DFT results

Crystal & Space group & System & Theory & Remark & Result \\
\hline
CoSi2 (cobalt disilicide) & - & B step (close-packed, with a triangular microfacet) on the (111) surface, CaF2-type, no reconstruction, step one layer high & LDA on rescaled PBEsol geometries & the same calculation in r2SCAN+rVV10 missed its lab check & step formation energy β per unit length extrapolated to infinite terrace width from 4.3–14.1 Å wide terraces 179.5 meV/Å \\
Ir (iridium) & No. 225 & step along [1-10] on the (110) surface, single-layer height, without reconstruction & r2SCAN+rVV10 on rescaled PBEsol geometries & this method missed its lab check; not converged with the slab's thickness or the k-mesh; the unreconstructed terrace may be unstable against steps; run without spin, though a magnetic state lies lower & step formation energy β per unit length extrapolated to infinite terrace width from 5.8–13.4 Å wide terraces -43.4 meV/Å \\
Co (cobalt) & No. 194 & close-packed steps (A and B in turn) on the (0001) surface, single-layer height, without reconstruction & RPBE on rescaled PBEsol geometries & the same calculation in r2SCAN+rVV10 missed its lab check & step formation energy β per unit length extrapolated to infinite terrace width from 4.3–10.6 Å wide terraces 156.1 meV/Å \\